DFT results

r2SCAN+rVV10 gives a polar o-phase (Pca21) HfO$_2$ (010) film with 6 layers of metal ions and vacuum on both sides (c-axis polarization, 2 H$_2$O added to each side of the slab, in-plane cell area 26 Å²) (remark: not checked against measurements) a surface stress along the cell's 5.04 Å edge (positive if tensile) of -1.36 N/m, a surface stress perpendicular to the cell's 5.04 Å edge (positive if tensile) of -1.70 N/m and a magnitude of the shear surface stress along the cell's 5.04 Å edge of 0.00 N/m. RPBE + transition-state theory with r2SCAN vibrations predicts that the Si$_{\mathrm{i}}$ defect in orthorhombic nickel monosilicide (Pnma, No. 62) (remark: the same calculation in r2SCAN missed its lab check on diffusion in compounds; its lowest form is Si on Ni's site plus Ni interstitial) has a log10 of the defect's own diffusion coefficient in cm²/s at 300 °C (along c) of -10.6. PBEsol (partly with r2SCAN force constants) + T-matrix and Boltzmann transport predicts that the I$_{\mathrm{C}}$ defect in diamond (carbon) (q = +1, defect density 1×10²⁰ cm⁻³, without phonon-carrier scattering) (remark: the same calculation in r2SCAN missed its lab check on dopants that give free carriers; from a small supercell, whose images affect the defect strongly; the force constants are rough) has a reduction of the lattice thermal conductivity at 300 K of 84 % and an added thermal resistivity at 300 K of 2.3 m K/kW. r²SCAN gives an extra Sc atom in amorphous Si3N4 (charge +1, mean over cells' lowest sites) (remark: this method missed its lab check; a learned potential made the glass; the guest binds to a flaw of the glass in some cells) a distance from Sc to its nearest atom of 2.05 Å. harmonic transition-state theory on rev-vdW-DF2 gives the surface reaction Pt(CH$_2$)(CH$_3$)(a) → Pt(CH$_3$)(a) + CH$_2$(a) over Si-terminated PtSi(011) (axes b < a < c) (remark: this method missed its lab check on barriers) a log10 of the forward rate constant in s⁻¹ (200 °C) of 8.4, a log10 of the forward rate constant in s⁻¹ (300 °C) of 9.2, a log10 of the forward rate constant in s⁻¹ (400 °C) of 9.7 and a log10 of the backward rate constant in s⁻¹ (300 °C, per site at unit coverages) of 9.3. r2SCAN+rVV10 predicts that the perovskite polymorph of SrTiO$_3$ (coherent (110) epilayer on SrNbO$_3$ substrate, SG Cc) (remark: not checked against measurements) has a strain energy relative to the stress-free cell of 105.9 meV per formula unit, a mean in-plane stress (positive if tensile) of 8.4 GPa and an imposed biaxial strain (positive if tensile) of 3.13 %. detailed balance with unit sticking on optB88-vdW//rev-vdW-DF2 gives Al(dmap)I2 adsorbed on Al/Ni-terminated NiAl(110) (dmap: 1-dimethylamino-2-propoxide) (remark: the same calculation in rev-vdW-DF2 missed its lab check on binding energies; a bond is so stretched that an adsorbate may be little more than its pieces; some starts fell apart, so it may be short-lived) a log10 of the desorption rate constant in s⁻¹ (200 °C) of 0.7, a log10 of the desorption rate constant in s⁻¹ (300 °C) of 3.8 and a log10 of the desorption rate constant in s⁻¹ (400 °C) of 6.0. r2SCAN with HSE06 band edges + a hydrogenic model with r2SCAN's band mass gives the Cu$_{\mathrm{i}}$ defect in 4H-carborundum (remark: a lower state may be missing; less sure for a partly filled d or f shell; the host's gap may be too narrow) a transition level above valence band (+1/0) of 3.09 eV and a transition level below conduction band (+1/0) of 0.05 eV. PBE0-D3(BJ) on r2SCAN+rVV10 geometries predicts that the reaction Si-O + HF → Si-F + H-O of one molecule with one Si-O bond in a-SiO$_2$ with a low mass density (site selected as typical, Si–O distance 1.62 Å, first shell of 4 O for the attacked Si and 2 Si for the leaving O, Si–O–Si = 129°) (remark: not checked against measurements; the glass is a bond-switching model) has an energy of the molecule beside the bond before it reacts (relative to the free gas and the empty glass) of -0.38 eV. r2SCAN on r2SCAN+rVV10 geometries predicts that a Cl atom (bonded to Si of the surface) of reacted MoO2Cl2 (split into ClMoO2 (on Ge and Si) and Cl (on Si)) on uncovered (100) face of Si$_{0.5}$Ge$_{0.5}$, reconstructed into asymmetric dimers with primitive (2×2) periodicity (adsorbed at an areal density of 0.82/nm²) (remark: one random arrangement of the alloy; other products may be lower) has a Bader charge of Cl (ground state) of -0.77 e, a Bader charge of Cl (with the core hole, counting its charge) of -0.04 e and an adsorbate's gain of Bader electrons with the core hole (which overstates the charge transfer) of 0.20. scalar-relativistic PBE0 predicts that an isolated Se⁰–La⁰ atom pair (state: lowest found, energy reference: free atoms) (remark: not checked against measurements) has an interaction energy (1.3 Å apart) of 69.56 eV, an interaction energy (1.4 Å apart) of 46.50 eV, an interaction energy (1.5 Å apart) of 30.39 eV, an interaction energy (1.6 Å apart) of 18.89 eV, an interaction energy (1.8 Å apart) of 5.129 eV and an interaction energy (2 Å apart) of -1.435 eV. RPBE ΔSCF on r2SCAN+rVV10 geometries predicts that a Cl atom (bonded to Si and Co of the surface; one of 2 alike) of reacted SOCl2 (split into OS (on Co and Si) and 2 × Cl (on Co and Si)) on bare CoSi2(111), ending in a Si-Co-Si trilayer (coverage 0.91 per nm²) (remark: not checked against measurements; other products may be lower) has a core-level Cl 2p3/2 binding-energy shift (relative to Cl bonded to S in gaseous SOCl2, after adding the adsorbate-free surface's work function) of -2.50 eV. r²SCAN predicts that Cu on B's site in cubic BAs (F-43m) has a distance from the Cu atom to its nearest neighbour, As (charge -1) of 2.19 Å and a displacement of the Cu atom from the lattice site (charge -1) of 0.07 Å. B2GP-PLYP-D3(BJ)//ωB97X-D3(BJ) gives the gas-phase dissociative ionization e⁻ + C2H3 → CH2⁺ + CH + 2 e⁻ (parent molecule: vinyl radical) (remark: not checked against measurements) a thermochemical threshold energy at 0 K of 17.26 eV. CCSD(T)//ωB97X-D3(BJ) gives the gas-phase dissociation Rh(CO)2(NO) → Rh(CO)(NO) + CO (remark: not checked against measurements; some of this molecule's thresholds have a large triples correction) a bond dissociation energy at 0 K of 1.06 eV. ωB97M-V with measured sublimation enthalpies and rev-vdW-DF2's formation energy of the solid gives the reaction Co(iPr-dad)2(g) + SiH4(g) → CoSi(s) + 2 CH3CH(CH3)NCCHNC(CH3)CH3(g) + 4 H2(g) (iPr-dad: 1,4-diisopropyl-1,4-diazabutadiene) (remark: this method missed its lab check) a reaction enthalpy at 298 K of 2.18 eV. r²SCAN predicts that the (H$_{\mathrm{i}}$ + S$_{\mathrm{O}}$) complex in zincite (zinc monoxide) (charge +1, Cs symmetry, local vibrational mode: the highest of 4 found about its light atoms, mainly a stretch of O-H) (remark: further local modes may be missing) has an isotope shift of the harmonic wavenumber (D in place of the defect's H) of -946.7 cm-1, a harmonic H/D wavenumber ratio (D in place of the defect's H) of 1.374 and an isotope shift of the harmonic wavenumber (¹⁸O in place of ¹⁶O at an O 0.98 Å from the defect's H) of -11.2 cm-1. ωB97X-D3(BJ) predicts that the WO$_2$Cl$_2$ + CH$_4$ → W(CH$_3$O)(OH)Cl$_2$ addition transition state in the gas phase (on the singlet potential energy surface) has a magnitude of the imaginary frequency of 704 cm-1, a W-C distance (additional bond between the two reactants) of 3.24 Å, a W-C Mayer bond order (additional bond between the two reactants) of 0.29 and a total Hirshfeld charge on the first reactant's atoms of -0.15 e. r2SCAN+rVV10 gives the reaction Si-C + H2 → Si-H + H-C of one molecule with one Si-C bond in amorphous SiBCN containing 8 atomic percent hydrogen (modeled as Si$_{28}$B$_{24}$N$_{54}$C$_8$H$_{10}$) (at one 1.82 Å bond picked for a low transition state, with the attacked Si bonded to 3 N and 1 C, and the leaving C to 1 B and 2 Si at angles of 106° and 133° to the bond, with the molecule beside it, before it reacts) (remark: the glass is a bond-switching model; other bonds change too) a Bader charge of the attacked Si of 3.04 e, a Bader charge of the leaving C of -2.58 e, a Bader charge of the molecule's attacking H of -0.02 e and a Bader charge of the transferred H of 0.01 e. transition-state theory on PBE0-D3(BJ) on r2SCAN+rVV10 geometries predicts that one Ne atom in porous organosilicate glass (SiCOH) with two methyl groups to three Si (modelled as Si27C18O45H54) (remark: not checked against measurements; the glass is a bond-switching model; may be far too high, as there is hardly a barrier; uncertain by an order of magnitude or more; a real film may be far more permeable; in some cells what the saddle joins is unconfirmed, or a lower path may be missing, or the top is approximate, as no saddle converged) has a log10 of the permeability in mol/(m s Pa) (dilute gas, 25 °C, median over 5 cells) of -11.6, a log10 of the permeability in mol/(m s Pa) (dilute gas, 200 °C, median over 5 cells) of -11.8 and a log10 of the permeability in mol/(m s Pa) (dilute gas, 400 °C, median over 5 cells) of -11.9. r2SCAN+rVV10 gives Zn/Mo(110) (single adatom) a distance to the nearest Mo atom (at its lowest site) of 2.58 Å, a height above the clean surface's outermost atom (at its lowest site) of 1.99 Å, a Bader charge (at its lowest site) of -0.10 e and a magnitude of its Hirshfeld spin moment (at its lowest site) of 0.00 μB. r2SCAN-D4//ωB97X-D3(BJ) gives the reactant complex of the gas-phase reaction Hf(CH3O)3Cp + Si(NH2)4 → Hf(CH3O)3(NH2) + Si(NH2)3(cyclo[CHCHCHCHCH]) (singlet; second reactant: a molecular model of an amino group; surface modeled: silicon nitride) (remark: not checked against measurements) an enthalpy at 298 K relative to the separated reactants of -49.7 kJ/mol. HISS predicts that a doubly H-occupied O vacancy in amorphous indium gallium zinc oxide (In:Ga:Zn = 3:1:2) (remark: a learned potential made the glass; not checked against measurements) has a standard deviation over sites of the transition level (+2/0) of 0.18 eV and a standard deviation over sites of the transition level (+2/0, after any downhill hop at each charge) of 0.18 eV. r²SCAN predicts that a Zn atom (bonded to 4 O and 1 H; to 5 O without the defect; 1.80 Å from the defect) at an O vacancy holding one H (charge -1; as H on metal; the missing O was bonded to 1 In and 2 Zn; nearest metals Zn at 1.9 Å, Zn at 2.2 Å, In at 2.4 Å, In at 2.8 Å and Zn at 3.1 Å) in amorphous In-Ga-Zn oxide (In:Ga:Zn = 2:1:3) (remark: such values missed their lab check; a learned potential made the glass; it may ionize in a larger cell; metals trap two of the electrons, and in HSE06 such forms are almost never as stable as charge +1) has a quadrupole coupling C_Q of ⁶⁷Zn of -21.5 MHz and a field-gradient asymmetry η of 0.75.